DFT results

* InGeP (R3m, rhombohedral): r2SCAN meta-GGA cell volume per atom 23 Å3/atom
* Hf-Ti-Mo-Ir compound Hf2Ti2MoIr3 (I-4m2, tetragonal): HSE06 hybrid DFT (remark: doubtful: the average over energy may be far from the value at the Fermi level itself, and can even change the other way) D(E) averaged from about 0.2 eV below to about 0.2 eV above EF 0.308 states/eV per atom
* cobalt boride CoB (Pnma, orthorhombic): rSCAN (remark: doubtful: the average over energy may be far from the value at the Fermi level itself, and can even change the other way) D(E) averaged from about 0.2 eV below to about 0.2 eV above EF 0.192 states/eV per atom
* Co2CuAl (P4/mmm): r2SCAN meta-GGA (remark: doubtful: it relaxed to a cell whose proportions differ from the given one's by over 8%) elastic tensor component C33 237.4 GPa, elastic tensor component C44 109.1 GPa, maximum local spin moment 1.622 μB